Calculated properties

intermediate minimum on the potential energy surface for the gas-phase ligand exchange MoI4 + Zn(C2H5)2 → Mo(C2H5)I3 + Zn(C2H5)I, triplet, with both the old and the new bonds, off the path by ωB97X-D3(BJ) => Zn-I distance (bond that the reaction forms) 2.82 Å, Zn-I Mayer bond order (bond that the reaction forms) 0.26